Computed values

Zn2Li2S3 (P4_2/nmc) / DFT-r2SCAN / rigidity modulus 34 GPa / elastic modulus 86 GPa
CoMn5V4 (P4/m) / DFT-r2SCAN / rigidity modulus 83 GPa / elastic modulus 200 GPa